Calculated properties

Formula & Theory & r(Sc-N), leaving ligand, reactant geometry [Å] & Overall Wiberg-Mayer bond order between the leaving ligand and the rest of the complex & Relaxed force constant of the bond that breaks [N/m] & QTAIM charge of the leaving ligand in the reactant [e] & non-ZPE-corrected dissociation energy to fragments in their unrelaxed geometries [kJ mol⁻¹] \\
\hline
gas-phase reaction ScCl3(NMe3) → ScCl3 + NMe3 & PBE0-D3(BJ) & 2.241 & 0.39 & 118 & 0.11 & 195 \\